Simulation summary

| Compound | Symmetry | System | Functional | Remark | Result |
|---|---|---|---|---|---|
| (110)-oriented CaScSe$_{2}$ surface | No. 123 | 14.0 Å thick film | optPBE-vdW | - | WF 2.80 eV |
| (100)-oriented Al$_{4}$AsGaSb$_{4}$ surface | No. 44 | 6.4 Å thick film | HSE06 | - | calculated E$_{g}$ (direct) 0.837 eV |
| AsCdCs$_{2}$MgSb | No. 24 | - | r²SCAN | - | m$_{e}$* 0.20 m_e |
| Mg2SiO4 | Cmc21 | Ta substituting for Mg (4-fold site), 1 in 12 | GGA-PBEsol | - | substitution energy 4.87 eV |
| PtSi$_{2}$Y$_{3}$Zn$_{3}$ | No. 189 | - | PET-OMAD-S (machine-learned potential) | - | bulk modulus 94 GPa |
| Ge$_{2}$Mn$_{2}$Y | No. 139 | neutral missing Ge atom (v$_{\mathrm{Ge}}$), 25-site supercell, all Δμ = 0 relative to the elemental phases | PET-OMat-S (machine-learned potential) | - | defect formation energy 2.73 eV |
| (010)-oriented ClF$_{2}$GeRb surface | No. 11 | 18.0 Å thick film | PBEsol+D3(BJ) | - | valence band maximum below the vacuum level 5.93 eV |
| Mg$_{2}$ScZn | No. 99 | Al dopant on a Zn site (Al$_{\mathrm{Zn}}$), site fraction 1/8 | BEEF-vdW | - | density of states N(E) averaged over approximately E$_{F}$ ± 0.4 eV 0.703 states/eV per atom |
| (010)-oriented In$_{2}$Se$_{6}$Ti$_{3}$ surface | No. 12 | 5.3 Å thick film | GGA-PBEsol | - | density of states N(E) averaged over approximately E$_{F}$ ± 0.2 eV 0.585 states/eV per atom |
| BiSb$_{3}$Se$_{4}$Te$_{2}$ | No. 8 | two-dimensional crystal, 3-layer-thick film | rev-vdW-DF2 | doubtful | cleavage energy E$_{cl}$ 0.34 J/m^2 |
| (0001)-oriented Cu$_{2}$Sn$_{3}$ surface | No. 194 | 18.8 Å thick film | LDA | - | density of states N(E) averaged over approximately E$_{F}$ ± 0.2 eV 0.368 states/eV per atom |
| Co$_{3}$Rh$_{3}$W$_{2}$ | No. 187 | neutral missing W atom (v$_{\mathrm{W}}$) (site 2 of 2), 24-atom simulation cell | r²SCAN | - | density of states N(E) averaged over approximately E$_{F}$ ± 0.4 eV 0.670 states/eV per atom; spin polarization near the Fermi level -30.38 %; total magnetic moment per cell 12.3 μ_B; highest spin magnetic moment among all atomic sites 1.686 μ_B |
| Ag$_{2}$Ba$_{2}$GaPbZn$_{4}$ | No. 5 | - | AM05 | - | density of states N(E) averaged over approximately E$_{F}$ ± 0.4 eV 0.496 states/eV per atom |
| Co$_{2}$Ni$_{3}$Pt$_{2}$ | No. 2 | - | r²SCAN | - | cell volume per atom 12.2 A^3/atom |
| H2MnP2O7 | C2/c | Si substituting for P, 1 in 8 | r²SCAN | - | substitution energy -0.97 eV |
| GeInTe$_{3}$ | No. 148 | - | rVV10 | - | C$_{44}$ 7.61 GPa; polycrystalline Poisson's ratio ν (Hill average) 0.299 |